Simulation summary

O vacancy in the vicinity of the a-SiO2/a-Al2O3 interface, 2.1 Å into the amorphous Al2O3 from interface 2, at a site bonded to 3 Al; HISS (remark: one site in one model; a metastable level in HSE06; includes a wider rearrangement of the stack; not converged with the cell's size; a lower structure may be missing; the same calculation in HSE06 missed its lab check); +2/+1 CTL referenced to the VBM of amorphous Al2O3 4.46 eV
hydroxylated (0001) surface of α-Al2O3 at a bridging OH coverage of 15.3 nm⁻², band of the O-H stretch of hydrogen-bonded OH bonded to two Al (one mode per cell) at the reacting site after the step O-H* + MoOCl4 → O-MoOCl3* + HCl, 1.4 nm² cell; PBEsol (remark: not checked against measurements; the product may have lower forms; rough, from few k-points); sum of the two in-plane components of the infrared intensity per cell 690 km/mol
gaseous Al(NCO)3, name: tris(isocyanato)aluminium; ωB97X-D3(BJ); Al–N distance (center to ligand) 1.748 angstrom; N-Al-N bond angle 120 deg
chlorine substituting for aluminum at the Σ7 (321)[-111] symmetric tilt grain boundary in CsCl-type NiAl, one solute atom per 0.92 nm²; PBEsol (remark: not checked against measurements; the solute relaxes over 1 Å off that site); energy change on moving the solute from a substitutional site in bulk NiAl to the most stable segregation site -1.36 eV
tetragonal LaB2C2 (P4/mbm, no. 127), r2SCAN structure; PBEsol + Boltzmann transport with a constant mean free path (remark: the same calculation in r2SCAN missed its lab check); initial slope dρ_H/dB of the ordinary Hall resistivity for B ∥ a at 295 K (negative if electron-like) -2.85 ×10⁻¹⁰ m³/C; normal Hall coefficient at 295 K in a weak magnetic field parallel to c (negative for n-type conduction) -3.12 ×10⁻¹⁰ m³/C; ordinary RH at 295 K (low-field limit, directional average, negative if electron-like) -2.94 ×10⁻¹⁰ m³/C
bare (10-10) face of hexagonal wurtzite ZnO, ligand transfer O* + CCl4 → O-CCl3* + Cl*, which hands Cl to a top Zn atom (originally bonded to 3 O), 1.34 nm² cell; rev-vdW-DF2//r2SCAN+rVV10 (remark: not checked against measurements); adsorption energy E_ads prior to reaction, with negative values for exothermic adsorption -0.65 eV
tetragonal Ru2Al3 (I4/mmm, no. 139), Mg substitutional on Al, the 2a Al site; r2SCAN (remark: not checked against measurements); ΔEf relative to the most stable Mg site (Ru-rich limit set by E_f = 0 for a native defect) 0.04 eV; ΔEf relative to the most stable Mg site (Al-rich limit set by E_f = 0 for a native defect) 0.96 eV; formation energy relative to the most stable Mg site, at the midpoint of the chemical potential range 0.04 eV
Co(0001) with adsorbed CHCCHCHC; rev-vdW-DF2; shortest C-Co distance (adsorbate C, surface Co) 1.88 angstrom; longest carbon-carbon bond length in the adsorbate 1.45 angstrom; maximum C-H bond length within the adsorbate 1.10 angstrom
diamond cubic Si (Fd-3m), Pd on Si's site next to interstitial H, charge 0, C1 symmetry, local vibrational mode: the highest of 2, mainly a stretch of Pd-H; r2SCAN (remark: the neighbours' giving way would lower it by roughly 2%); 1D anharmonic fundamental frequency along this mode 1612 cm^-1; ν_anh(0→2) 3169 cm^-1; anharmonic fundamental ν01 after H → D isotopic substitution 1156 cm^-1; ν(H)/ν(D) (anharmonic) 1.395; relative anharmonic correction to the harmonic frequency -3.1 %
amorphous InGaZnO4 generated with a cooling rate of 270 K/ps, Ga atom (bonded to 4 O; 3.24 Å from the defect) at interstitial H (charge -1; as H on metal; nearest metals Ga at 1.7 Å, Zn at 1.8 Å, Zn at 2.6 Å, In at 3.0 Å and Ga at 3.1 Å); r2SCAN (remark: such values missed their lab check; a learned potential made the glass; usually not the lowest form at this charge); ⁷¹Ga QCC (C_Q) 25.5 MHz; quadrupole asymmetry parameter η 0.36
C–Ca pair (neutral atoms, isolated), lowest electronic state found, spin-unrestricted; scalar-relativistic r2SCAN; net number of unpaired spins at a separation of 0.1 Å 2; net number of unpaired spins at a separation of 0.125 Å 2; net number of unpaired spins at a separation of 0.35 Å 0.00; net number of unpaired spins at a separation of 0.4 Å 0.00; net number of unpaired spins at a separation of 0.45 Å 0.00; net number of unpaired spins at a separation of 0.5 Å 0.00
Co–Br pair (neutral atoms, isolated), lowest electronic state found, relative to the separate atoms; scalar-relativistic PBE0 (remark: not checked against measurements); interatomic potential at 1.2 Å 38.67 eV; interatomic potential at 1.3 Å 23.52 eV; interatomic potential at 1.4 Å 13.80 eV; interatomic potential at 1.5 Å 7.491 eV; interatomic potential at 1.6 Å 3.269 eV; interatomic potential at 1.8 Å -1.176 eV
3C-SiC (F-43m), Hf on C's site, charge +2, Hf relaxed off the site, like an interstitial beside a vacancy, no free-carrier scattering, 1e20 defects/cm³; PBEsol (partly with r2SCAN force constants) + T-matrix and Boltzmann transport (remark: the same calculation in r2SCAN missed its lab check on dopants that give free carriers; the defect's scattering is probably a little low; from a small supercell, whose images affect the defect strongly); average phonon-defect scattering rate at 2 THz 5.8 ns⁻¹; average phonon-defect scattering rate at 3 THz 120 ns⁻¹; average phonon-defect scattering rate at 4 THz 680 ns⁻¹; average phonon-defect scattering rate at 6 THz 280 ns⁻¹; average phonon-defect scattering rate at 8 THz 210 ns⁻¹; average phonon-defect scattering rate at 12 THz 240 ns⁻¹
amorphous multicomponent oxide with In, Ga and Zn cations in a mole ratio of 2:2:1, O atom (bonded to 1 In and 2 Ga; 3.56 Å from the defect) at interstitial H (charge -1; as H on metal; nearest metals Ga at 1.6 Å, Ga at 2.4 Å, Zn at 2.5 Å, Zn at 3.0 Å and In at 3.5 Å); HSE06 on r2SCAN geometries (remark: such values missed their lab check; a learned potential made the glass; usually not the lowest form at this charge; includes a lasting rearrangement of the glass); ¹⁷O NMR quadrupolar coupling parameter C_Q 6.33 MHz
a-In-Ga-O (cation ratio In:Ga = 1:1), O atom (neighbours Ga at 1.80 Å (which has 5 O), Ga at 1.86 Å (4 O), In at 2.07 Å (4 O); 3.74 Å from the defect) at an O vacancy holding one H (charge 0; as H on metal; the missing O was bonded to 3 In; nearest metals In at 1.9 Å, In at 2.1 Å, Ga at 3.2 Å, In at 3.3 Å and In at 3.5 Å); r2SCAN (remark: not checked against measurements; a learned potential made the glass; it may ionize in a larger cell; this form is never the stable one in HSE06); one-third of the trace of the ¹⁷O hyperfine tensor -57.6 MHz; smallest-magnitude principal value of the ¹⁷O hyperfine tensor -47.1 MHz; ¹⁷O HFC tensor principal value of intermediate magnitude -47.3 MHz; largest-magnitude ¹⁷O A-tensor principal component -78.3 MHz
gaseous GeCl4(py), name: tetrachloro(pyridine)germanium; binary-encounter-Bethe (BEB) theory on Hartree-Fock orbitals with an ωB97M-V threshold (remark: not checked against measurements); total ionization cross section at an incident electron energy of 12 eV 0.362 Å²; total ionization cross section at an incident electron energy of 15 eV 2.94 Å²; total ionization cross section at an incident electron energy of 20 eV 8.76 Å²; total ionization cross section at an incident electron energy of 30 eV 17.2 Å²; total ionization cross section at an incident electron energy of 50 eV 24.5 Å²; total ionization cross section at an incident electron energy of 70 eV 26.0 Å²